Computed values

## clean InN(0001) with a 2×2 In-adatom reconstruction, neutral B atom on In's site, 1.30 nm² supercell
r²SCAN+rVV10 results
remark: its electronic state is in doubt
Bader charge of the B atom in the third atomic layer: 2.18 e

## SiH(NMe2)3 adsorbed on fluorinated bixbyite In2O3(111), with 3.4 bridging F per nm², coverage 0.56 per nm², reacted: split into SiC6H18N3F (with F from the surface, unbound) and H (on O), 1 Si-H bond opened
rev-vdW-DF2//r²SCAN+rVV10 results
remark: not checked against measurements; electrons probably enter the slab's conduction band, so it's sensitive to the cell and method; other products may be lower
adsorption energy of the reacted state relative to the gas-phase molecule (negative if exothermic): -2.39 eV

## gaseous SiH2(OH)2
ωB97X-D3(BJ) results
permanent electric dipole moment (μ): 1.02 D

## monoclinic Ga2O3, lithium-for-gallium substitution neighboring a tin-for-gallium substitution, charge +1, spin 1, on the Ga site with 4 O at a mean 1.84 Å and the Ga site with 6 O at a mean 2.00 Å, about Cs symmetry, nucleus: Ga with 4 O at 1.81 to 1.89 Å, 1.89 Å from the atom with the most spin, mean of 2 alike
DD-PBE0 on HSE06 geometries results
remark: the isotropic part lacks core polarization
⁶⁹Ga isotropic hyperfine coupling: -40.2 MHz
axial hyperfine coupling constant b of ⁶⁹Ga (with A∥ = a + 2b): 0.63 MHz

## β-N4Si3, carbon-for-silicon substitution neighboring a germanium-for-silicon substitution, charge +1, spin 1/2, about C1 symmetry, nucleus: N with 2 Si at 1.73 to 1.74 Å and 1 Ge at 1.82 Å, 2.74 Å from the atom with the most spin
r²SCAN on HSE06 geometries results
e²Qq/h (¹⁴N): -2.18 MHz
net spin within the atom's Voronoi cell: 0.091 electrons

## HfN (Fm-3m), Cr on Hf's site
r²SCAN results
QTAIM atomic charge q(Cr): 1.31 e
atomic magnetic moment of chromium: 3.14 Bohr magnetons
defect relaxation volume: -2.1 Å³
d_min(Cr-N): 2.19 Å

## inward diffusion of H at the Al-terminated γ-TiAl(110) surface, indices of the four-atom cell, the most weakly bound atom of an adsorbed layer of 10.2 H atoms/nm² (7 per cell), with the others left on the surface, from its most stable site up to 2.15 Å deep to that 2.15 to 5 Å deep, no tunneling
BEEF-vdW + harmonic transition-state theory on rescaled rev-vdW-DF2 geometries and vibrations results
remark: not checked against measurements
decimal logarithm of the rate constant k in reciprocal seconds at 200 °C: 7.4
decimal logarithm of the rate constant k in reciprocal seconds at 300 °C: 8.4
decimal logarithm of the rate constant k in reciprocal seconds at 400 °C: 9.0

## CZr (Fm-3m, #225), manganese-for-zirconium substitution, chemical potentials bounded by the elemental phases or spontaneous vacancy formation, competing compounds not considered
RPBE on r²SCAN geometries results
remark: not checked against measurements
defect formation energy of dissolved Mn, Zr-rich chemical potentials, bulk Mn reference: 2.62 eV
defect formation energy of dissolved Mn, C-rich chemical potentials, bulk Mn reference: 1.75 eV

## CH3CH2I* → CH2CH2I* + H* on Mo(110) precovered with 10.7 CO/nm², supercell area of 1.12 nm²
harmonic transition-state theory on rev-vdW-DF2 results
remark: this method missed its lab check on clean surfaces' barriers; the barrier may be too high, as the path starts above the reactants' lowest state; further bonds break past the saddle
log10 k_f(200 °C) in s⁻¹: 1.5
log10 k_f(300 °C) in s⁻¹: 3.4
log10 k_f(400 °C) in s⁻¹: 4.7
log₁₀(k_−1/s⁻¹), reverse step, per site with θ = 1 for each reacting adsorbate, T = 300 °C: 11.1
log₁₀ of the reaction probability per gas-surface collision at 300 °C, without blocking by the layer: -10.3

## AlN (wurtzite), Mg content 8.33% and Si content 8.33% of cation sites, (0001)-oriented film at 0% biaxial strain, single Al40Mg4Si4N48 special quasirandom structure, lowest unconstrained polarization-switching path found for 48 formula units
GGA-PBEsol results
remark: not checked against measurements
switching barrier E_b: 81.2 meV per formula unit

## La2O3 in the amorphous state, reaction La-O + H2 → La-H + H-O of one molecule with one La-O bond, site-averaged over 2 representative bonds
r²SCAN on r²SCAN+rVV10 geometries results
remark: barely checked against measurements; a learned potential made the glass; probably about 0.2 eV too low, to judge by coupled cluster on molecules; the search is unsure in glasses with a metal; many such bonds gave no path; the molecule may have easier ways to react; at some sites the attacked bond doesn't fully break; the product is barely a minimum; at some sites it includes a lasting rearrangement of the glass
ΔE‡ (relative to the separated gas molecule and glass): 0.99 eV

## bilayer of GaSe-type In2SSe (S-In-In-Se from the bottom) on InSe in AbbA BaaB stacking, stacking sequence read from the bottom up, capital letters denote anions, lattice-matched by strain
rev-vdW-DF2 results
remark: not checked against measurements
electrostatic potential difference (vacuum above minus vacuum below): 143.6 mV
interlayer shear mode frequency in the rigid-layer approximation: 12.5 cm^-1
interlayer breathing mode frequency in the rigid-layer approximation: 24.8 cm^-1